Calculated properties

tungsten(VI) oxide (P-421c) by r²SCAN+rVV10 → crystallographic density Dx 7.47 g/cc, energy above the lowest-energy combination of other phases -65 meV per atom, atomization energy per atom 6.54 eV per atom [experimental value: WO3 (P21/c): density 7.16 g/cm³ (specific gravity), cohesive energy 2439.8 kJ/mol (enthalpy of atomisation at 298.15 K)]
NbGe3 (P2221) by r2SCAN → crystallographic density Dx 7.18 g/cc, energy above the lowest-energy combination of other phases 103 meV per atom, atomization energy per atom 4.66 eV per atom, electronic density of states at the Fermi level N(EF) 0.35 per eV per atom
Ru9Be3O4 (P3m1) by r2SCAN → crystallographic density Dx 9.69 g/cc, energy above the lowest-energy combination of other phases 75 meV per atom, atomization energy per atom 6.12 eV per atom, electronic density of states at the Fermi level N(EF) 0.45 per eV per atom
ScMo2N3 (P63/mmc) by r2SCAN → crystallographic density Dx 7.48 g/cc, energy above the lowest-energy combination of other phases 135 meV per atom, atomization energy per atom 5.89 eV per atom, electronic density of states at the Fermi level N(EF) 0.60 per eV per atom
ZnIn2SnO6 (R3) by r²SCAN+rVV10 → crystallographic density Dx 7.10 g/cc, energy above the lowest-energy combination of other phases 32 meV per atom, atomization energy per atom 4.60 eV per atom
LiAl2PN4 (I-42m) by r2SCAN → crystallographic density Dx 3.13 g/cc, atomization energy per atom 5.21 eV per atom
YNb3C3 (P1) by PBEsol → crystallographic density Dx 7.10 g/cc, electronic density of states at the Fermi level N(EF) 0.29 per eV per atom
Ba3RuNb4O15 (P4/mbm) by r2SCAN → crystallographic density Dx 5.93 g/cc, energy above the lowest-energy combination of other phases 27 meV per atom, atomization energy per atom 6.38 eV per atom
PdSi3 (P21/m) by r2SCAN → crystallographic density Dx 4.39 g/cc, energy above the lowest-energy combination of other phases 58 meV per atom, atomization energy per atom 4.72 eV per atom, electronic density of states at the Fermi level N(EF) 0.13 per eV per atom
Zn3O2 (Cmc21) by r2SCAN → crystallographic density Dx 5.98 g/cc, energy above the lowest-energy combination of other phases 52 meV per atom, atomization energy per atom 3.28 eV per atom, electronic density of states at the Fermi level N(EF) 0.04 per eV per atom
Ni2Sc2Te5 (C2/m) by r²SCAN+rVV10 → crystallographic density Dx 5.80 g/cc, energy above the lowest-energy combination of other phases 143 meV per atom, atomization energy per atom 4.17 eV per atom, electronic density of states at the Fermi level N(EF) 0.55 per eV per atom
SrFe2SiO5 (P-1) by r²SCAN+U → crystallographic density Dx 4.53 g/cc, energy above the lowest-energy combination of other phases 72 meV per atom
PtIr2O6 (Pnnm) by r2SCAN → crystallographic density Dx 11.65 g/cc, energy above the lowest-energy combination of other phases 16 meV per atom, atomization energy per atom 4.93 eV per atom, electronic density of states at the Fermi level N(EF) 0.43 per eV per atom
Er7Mn8O24 (Pm) by r²SCAN+U → crystallographic density Dx 7.75 g/cc, energy above the lowest-energy combination of other phases 60 meV per atom, electronic density of states at the Fermi level N(EF) 0.08 per eV per atom
Ce2MnSe4 (P21) by r2SCAN → crystallographic density Dx 5.57 g/cc, atomization energy per atom 4.83 eV per atom
SrTi3Ag5 (Pmma) by r2SCAN → crystallographic density Dx 7.09 g/cc, energy above the lowest-energy combination of other phases 28 meV per atom, atomization energy per atom 3.46 eV per atom, electronic density of states at the Fermi level N(EF) 0.37 per eV per atom